Simulation summary

MgGeIrO6 [P-31c] by r²SCAN -> mh (∥ ab) 2.5 m_0, hole effective mass along the c axis 6.1 m_0
Sn2SrZn [P21/m, #11] by r²SCAN -> C11 58.2 GPa, C12 36.6 GPa, C13 23.0 GPa, C22 75.4 GPa, C23 36.4 GPa, C33 101 GPa
MnPdP [P4/nmm] by r²SCAN -> K0 155 GPa
Pu2SeF4 [R-3m] by r2SCAN+U -> Pu 6d orbital occupancy per atom 1.2, normalized first moment of the occupied Pu 6d projected density of states about the VBM -5.09 eV, Pu 5f orbital occupancy per atom 5.2, normalized first moment of the occupied Pu 5f projected density of states about the VBM -0.97 eV, Se 4p orbital occupancy per atom 4.6, normalized first moment of the occupied Se 4p projected density of states about the VBM -1.77 eV
CuNiPt [Imm2, #44] by r²SCAN -> unscreened free-carrier plasma energy ħω_p 5.76 eV, minimum unscreened ħω_p over polarizations 5.36 eV, plasmonic quality factor −ε1/ε2 at 633 nm 0.57, solar absorptivity of the opaque material 31 %, daylight transmittance of a 10 nm film 22 %, hyperbolic window width 0.00 eV
K3LuO7Si2 [P63/mmc, #194] by r2SCAN shifted to the HSE06 gap -> direct absorption onset at α = 1 μm⁻¹ 6.05 eV, theoretical onset energy in excess of the band gap Eg 0.84 eV, direct absorption onset at α = 10 μm⁻¹ 7.93 eV, direct-transition absorption coefficient α(589 nm) 0.00 per μm, limiting efficiency of a 0.5-micrometre-thick solar cell based on the direct absorption spectrum 0.0 %
Cl6IrPb [P-1, #2] by HSE06 -> maximum absolute local magnetic moment on Ir (atomic-sphere integration) 0.58 Bohr magnetons
Au2Ga2La [P4/nmm, #129] by r²SCAN -> mean Bader basin volume V_Bader of La 22.4 Å^3, mean Bader basin volume V_Bader of Au 25.1 Å^3, mean Bader basin volume V_Bader of Ga 15.7 Å^3
N2Sc7Sn3 [Cmmm, #65] by r²SCAN -> Sc 3d orbital occupancy per atom 1.8, barycentre of the filled part of the Sc 3d band referenced to the Fermi energy -2.42 eV, Sn 5s orbital occupancy per atom 1.4, barycentre of the filled part of the Sn 5s band referenced to the Fermi energy -8.20 eV, Sn 5p orbital occupancy per atom 3.3, barycentre of the filled part of the Sn 5p band referenced to the Fermi energy -2.88 eV
EuSi6 [Cmcm, #63] by r²SCAN -> C11 146 GPa, C12 90.3 GPa, C13 54.3 GPa, C22 148 GPa, C23 29.0 GPa, C33 131 GPa
CuYZn11 [C2/m, #12] by r²SCAN -> Drude plasma frequency 5.73 eV, vF,rms 8.94 ×10⁵ m/s, figure of merit ρ0λ 14.1 ×10⁻¹⁶ Ω m², minimum plasma frequency 5.12 eV, largest principal plasma frequency 6.77 eV, electrical resistivity times electron mean free path (ρ·λ) for transport along the best axis 10.8 ×10⁻¹⁶ Ω m²
K2MnS4Zn2 [C2/m, #12] by HSE06 -> theoretical minimum direct band gap 2.67 eV
Ag2Br8IrRb [P-1, #2] by r2SCAN+rVV10 -> abs(m_spin) on Ir (SOC) 0.10 Bohr magnetons, net spin moment with SOC 0.03 μB per formula unit
CaNi8Sc3 [R3m, #160] by r²SCAN -> Drude plasma frequency 3.05 eV, vF,rms 2.92 ×10⁵ m/s, figure of merit ρ0λ 16.2 ×10⁻¹⁶ Ω m², minimum plasma frequency 2.99 eV, largest principal plasma frequency 3.15 eV, electrical resistivity times electron mean free path (ρ·λ) for transport along the best axis 15.3 ×10⁻¹⁶ Ω m²
Cs2O12Pu3Sr [R-3m, #166] by r2SCAN shifted to the HSE06 gap -> refractive index n (λ → ∞) 2.10, high-frequency relative permittivity 4.42, refractive index at 589 nm 2.24, optical anisotropy Δn in the long-wavelength limit 0.115, birefringence at 589 nm 0.256, direct absorption onset at α = 1 μm⁻¹ 2.73 eV
BaCo3O6 [C2/m, #12] by r2SCAN+U -> hole mass along the b-axis 3.2 m_0, valence-band hole effective mass at an angle of 17° to c 4.0 m_0, hole effective mass at 17° from the normal to the bc plane 14 m_0
Ge2LaMgPd [I-4m2, #119] by r²SCAN -> electric field gradient (EFG) Vzz at germanium nuclei 8.01 ×10²¹ V/m², Ge quadrupolar asymmetry parameter ηQ 0.82, absolute value of the nuclear quadrupole coupling constant of germanium 37.9 MHz, highest Ge NQR frequency 5.96 MHz
FeCo3 [Immm] by r²SCAN -> Drude plasma frequency 7.43 eV, vF,rms 5.81 ×10⁵ m/s, figure of merit ρ0λ 6.65 ×10⁻¹⁶ Ω m², minimum plasma frequency 7.03 eV, largest principal plasma frequency 7.65 eV, electrical resistivity times electron mean free path (ρ·λ) for transport along the best axis 5.88 ×10⁻¹⁶ Ω m²
Li2NpSbTe4 [P2/m, #10] by r2SCAN+rVV10 -> enthalpy of formation -0.88 eV atom⁻¹
Ac2BaPu3Te6 [C2/m, #12] by r2SCAN+rVV10 -> Pu 5f orbital occupancy per atom 5.7, barycentre of the filled part of the Pu 5f band referenced to the Fermi energy -0.76 eV, Te 5s orbital occupancy per atom 1.6, barycentre of the filled part of the Te 5s band referenced to the Fermi energy -12.07 eV, Te 5p orbital occupancy per atom 4.4, barycentre of the filled part of the Te 5p band referenced to the Fermi energy -3.81 eV
Na4HgF7 [Cm] by r²SCAN -> net magnetization 0.08 μB per atom
K2S3Zr [Cmcm, #63] by r2SCAN+rVV10 -> shortest Zr–S distance 2.33 Å, shortest K–S distance 3.15 Å
Li3PrSb2 [P-3m1, #164] by r²SCAN -> volume 22.7 Å^3/atom
NPSr2Zn [P21/m, #11] by r2SCAN shifted to the HSE06 gap -> theoretical onset energy in excess of the band gap Eg 0.50 eV, direct absorption onset at α = 10 μm⁻¹ 2.67 eV, direct-transition absorption coefficient α(589 nm) 0.60 per μm, limiting efficiency of a 0.5-micrometre-thick solar cell based on the direct absorption spectrum 14.2 %